According to HSE06, O-site N in amorphous Ga-Zn mixed oxide ([Ga]:[Zn] = 5:1) (at an O site originally bonded to Ga at 1.87 Å, Ga at 1.93 Å, Ga at 1.95 Å) (remark: a learned potential made the glass; not checked against measurements, and a related check on crystals missed; a single hole may be bound too weakly; one site in one model) has an effective correlation energy U of -0.02 eV.
According to HSE06, the C interstitial near the SiO2/4H-SiC(1-100) interface (0.1 Å into the amorphous SiO2 from interface 1, bonded to 1 C + 1 O + 1 Si at charge +2, bonded to 1 C + 3 Si at charge -2) (remark: one site in one model; includes a wider rearrangement of the stack; this method missed its lab check) has an effective correlation energy U_eff at charge state +1 of -0.18 eV, an effective correlation energy U_eff at charge state 0 of 2.05 eV and an effective correlation energy U_eff at charge state -1 of 0.55 eV.
According to DD-PBE0, oxygen interstitial (O_i) in a-InGaZnO4 quenched at a rate of 270 K/ps (at a site where it rests at charge 0 as a peroxide ion, with O bonded to In at 2.17 Å, In at 2.23 Å, In at 2.24 Å, and O bonded to Ga at 1.90 Å, In at 2.25 Å) (remark: a learned potential made the glass; not checked against measurements, and a related check on crystals missed; a single hole may be bound too weakly; one site in one model; a lower form of another sort isn't counted) has an effective correlation energy U of -0.84 eV.
At the HISS level, H_i near the Si3N4/Al0.25Ga0.75N interface, both polar faces of Al0.25Ga0.75N (1.7 Å into the amorphous Si3N4 from interface 1, the metal face, (0001), of Al0.25Ga0.75N against Si3N4, bonded to 1 N at charge +1, bonded to 1 Ga at charge -1) (remark: one site in one model; the defect moves or rebonds away from this site; the H stays a proton, with its electrons on the stack's own atoms; the same calculation in HSE06 missed its lab check) shows an effective correlation energy U_eff at charge state 0 of -0.86 eV.
At the HSE06 level, interstitial H near the interface of SiO2 on Si0.75Ge0.25(110) strained to Si (0.6 Å into the Si0.75Ge0.25 from interface 2, bonded to 2 Si at charge +1, bonded to 1 Si at charge -1) (remark: one site in one model; this method missed its lab check) shows an effective correlation energy U_eff at charge state 0 of -0.30 eV.
At the DD-PBE0 level, an interstitial O2 molecule in amorphous Ga-Zn oxide (Ga:Zn = 1:2) (at a site beside a void where it rests at charge 0 as a triplet O2 molecule, with O bonded to no metal, and O bonded to Zn at 2.48 Å) (remark: a learned potential made the glass; not checked against measurements, and a related check on crystals missed; one site in one model; includes a lasting rearrangement of the glass) shows an effective correlation energy U of 0.03 eV.
At the HSE06 (relaxed in HSE06) level, O interstitial in an amorphous In-Ga mixed oxide (In:Ga = 2:1 by moles of metal) (at a site where it rests at charge 0 as a peroxide ion, with O bonded to Ga at 2.03 Å, In at 2.17 Å, In at 2.58 Å, and O bonded to Ga at 2.13 Å, In at 2.23 Å) (remark: a learned potential made the glass; not checked against measurements, and a related check on crystals missed; one site in one model) shows an effective correlation energy U of -1.44 eV.
According to HSE06, interstitial H in the near-interface region of a pseudomorphic Al0.25Ga0.75N/GaN(0001) heterostructure (5.2 Å into the Al0.25Ga0.75N from interface 2, the N face, (000-1), of GaN against Al0.25Ga0.75N, bonded to 1 Ga + 1 N at charge +1, bonded to 3 Ga at charge -1) (remark: one site in one model; this method missed its lab check) has an effective correlation energy U_eff at charge state 0 of -1.74 eV.
At the HSE06 level, an N vacancy near the interface of Si3N4 on the polar faces of GaN (1.2 Å into the amorphous Si3N4 from interface 1, the Ga face, (0001), of GaN against Si3N4, at a site bonded to 1 Ga + 2 Si) (remark: one site in one model; this method missed its lab check) shows an effective correlation energy U_eff at charge state +2 of -0.60 eV, an effective correlation energy U_eff at charge state +1 of 2.15 eV and an effective correlation energy U_eff at charge state 0 of 0.18 eV.
At the HISS level, a-Ga2O3:O_i (at a site where it rests at charge 0 as a peroxide ion, with O bonded to Ga at 1.93 Å, Ga at 1.95 Å, and O bonded to Ga at 1.93 Å) (remark: a learned potential made the glass; not checked against measurements, and a related check on crystals missed; a single hole may be bound too weakly; one site in one model) shows an effective correlation energy U of -0.43 eV.
At the HSE06 level, an intact O2 molecule in the interstitial space of amorphous In–Ga–Zn oxide (In/Ga/Zn = 2/1/3) (at a site beside a void where it rests at charge 0 as a triplet O2 molecule, with O bonded to Zn at 2.15 Å, and O bonded to no metal) (remark: a learned potential made the glass; not checked against measurements, and a related check on crystals missed; one site in one model) shows an effective correlation energy U of 0.72 eV.
According to r2SCAN, the N_O defect in a-In-Ga-Zn-O with a cation ratio of In:Ga:Zn = 1:1:2 (at an O site originally bonded to Ga at 1.83 Å, Zn at 1.95 Å, Zn at 1.97 Å, Zn at 2.05 Å) (remark: a learned potential made the glass; not checked against measurements, and a related check on crystals missed; a single hole may be bound too weakly; one site in one model; the holes would rather be in the valence band) has an effective correlation energy U of 0.64 eV.
At the r2SCAN level, the N_O defect in a-In-Ga-Zn-O with a cation ratio of In:Ga:Zn = 10:1:1 (at an O site originally bonded to Ga at 1.83 Å, Zn at 1.94 Å, In at 2.13 Å) (remark: a learned potential made the glass; not checked against measurements, and a related check on crystals missed; a single hole may be bound too weakly; one site in one model; may include the glass's own relaxation) shows an effective correlation energy U of 0.81 eV.
At the HSE06 (relaxed in HSE06) level, an intact O2 molecule in the interstitial space of amorphous In–Ga–Zn oxide (In/Ga/Zn = 1/3/6) (at a site beside a void where it rests at charge 0 as a triplet O2 molecule, with O bonded to no metal, and O bonded to no metal) (remark: a learned potential made the glass; not checked against measurements, and a related check on crystals missed; one site in one model) shows an effective correlation energy U of -0.15 eV.
According to DD-PBE0, O-site N in amorphous In-Ga mixed oxide ([In]:[Ga] = 1:5) (at an O site originally bonded to Ga at 1.87 Å, Ga at 1.94 Å, In at 2.16 Å) (remark: a learned potential made the glass; not checked against measurements, and a related check on crystals missed; a single hole may be bound too weakly; one site in one model; includes a lasting rearrangement of the glass) has an effective correlation energy U of -0.39 eV.
At the HSE06 (relaxed in HSE06) level, the N_O defect in a-In-Ga-Zn-O with a cation ratio of In:Ga:Zn = 1:4:1 (at an O site originally bonded to Ga at 1.82 Å, Ga at 1.83 Å, Zn at 2.02 Å) (remark: a learned potential made the glass; not checked against measurements, and a related check on crystals missed; one site in one model; includes a lasting rearrangement of the glass) shows an effective correlation energy U of 0.71 eV.